Simulation summary

[PBEsol] Pt₄In (space group Imma, No. 74), (001) face, 13.9 Å slab: density of states within about 0.2 eV of the Fermi level = 0.811 states/eV per atom
[BLYP] La₃RhSe₂, (001) film, thickness: approx. 9 Å, indexing: ordered cell, substitution: Te for outermost Se: density of states within about 0.2 eV of the Fermi level = 0.820 states/eV per atom
[WC] NaMgIrH₆ (space group F4̄3m, No. 216), Ca atom occupying a Mg lattice site (Ca(Mg)), 1 of 4 replaced: calculated widest gap near the Fermi level = 3.353 eV, calculated gap between filled and empty levels = 3.353 eV
[PBEsol] TaCo₂Ni (space group I4̄m2, No. 119), (100) face, 3.6 Å slab: surface energy = 3.0 J/m2
[MS-B86bl] Pb2CdSSe2 (space group I4mm), neutral S-on-Cd antisite, 30-atom cell, from the pure elements (remark: doubtful: it includes the strain energy of another functional's geometry): defect formation energy = 2.6 eV
[mBEEF] Ba2AuInO4 (space group P4/mmm), Al substituting for In, 1 in 4 (remark: doubtful: it includes the strain energy of another functional's geometry): substitution energy = -3.6 eV
[EAM (force field)] Ti₂Mo₅ (space group R3̄m, No. 166): shear modulus (Hill average) = 95.44 GPa, Young's modulus (Hill average) = 246.5 GPa, elastic constant C11 = 331.4 GPa, elastic constant C12 = 134.2 GPa, elastic constant C13 = 126.5 GPa, elastic constant C33 = 334.1 GPa
[HSE06] Au2CuAg3In8 (space group P1): calculated band gap = 0.0 eV